TlAuI₆ [C2/m] by MACE-MPA-0 (machine-learned potential) → formation energy -0.38 eV per atom
Hf₂Zr₂CN [Cmmm], (100)-oriented surface, 11.3 Å thin film by r2SCAN meta-GGA → density of states N(E) averaged over approximately E_F ± 0.2 eV 0.650 states/eV per atom
BiInNi₂O₆ [R3], neutral V(O) center (next to 2 Ni), 40-atom supercell, referenced to the pure elements by HSE06 hybrid DFT (remark: doubtful: it includes the strain energy of another functional's geometry) → formation energy E_f -7.53 eV
ZrSn₃Se₈ [P2/m] by DFT-LDA (remark: doubtful: it includes the strain energy of another functional's geometry) → formation energy -0.53 eV per atom
Ag2HgBr4 [I-42m], (101) surface, 5.4 Å film by r2SCAN+SOC → electron affinity (EA) 4.19 eV
Zr₆In₂N [Fm-3m], O(N) center, 1 of 4 replaced by r2SCAN meta-GGA → lattice parameter along the a axis 9.003 angstrom, average bond length at the dopant site (6 nearest neighbors) 2.293 angstrom, relative change in volume per atom -0.140 %
TaTi2SnSe8 [P3m1], neutral Se vacancy (site 5 of 8), 36-atom cell by rVV10 → density of states N(E) averaged over approximately E_F ± 0.4 eV 0.420 states/eV per atom
TiNbNi2Si4 [P4mm], neutral Si vacancy (site 2 of 3), 32-atom cell by HSE06 hybrid DFT → density of states N(E) averaged over approximately E_F ± 0.4 eV 0.463 states/eV per atom